Simulation summary

Task: estimate the r2SCAN+U result for MnMgF<sub>6</sub> (R-3).
Answer: shear modulus 38 GPa and Young's modulus 82 GPa

Q: What does r2SCAN+U give for molybdenum dioxide (Pnma)?
A: The shear modulus is 78 GPa and the Young's modulus is 205 GPa.

Task: estimate the DFT (PBEsol) result for ScTi2N (Cmmm).
Answer: shear modulus 72 GPa and Young's modulus 181 GPa

Q: What does DFT (r2SCAN) give for orthorhombic dinickel silicide?
A: The shear modulus is 72 GPa and the Young's modulus is 195 GPa.
When it is measured, the Young's modulus is 160.88 GPa.